1. the reaction SiHF* → SiH* + F* on Si-terminated PtSi(011) (axes b < a < c): harmonic transition-state theory on rev-vdW-DF2 (remark: this method missed its lab check on barriers) log10 of the forward rate constant in s⁻¹ (200 °C) 6.3, log10 of the forward rate constant in s⁻¹ (300 °C) 7.3, log10 of the forward rate constant in s⁻¹ (400 °C) 8.1, log10 of the backward rate constant in s⁻¹ (300 °C, per site at unit coverages) 4.1
2. an isolated pair of neutral Be and Ta atoms, lowest electronic state found, spin-unrestricted: scalar-relativistic r2SCAN net number of unpaired spins (0.15 Å apart) 3, net number of unpaired spins (0.2 Å apart) 3, net number of unpaired spins (0.25 Å apart) 3, net number of unpaired spins (0.3 Å apart) 3, net number of unpaired spins (0.35 Å apart) 1, net number of unpaired spins (0.4 Å apart) 1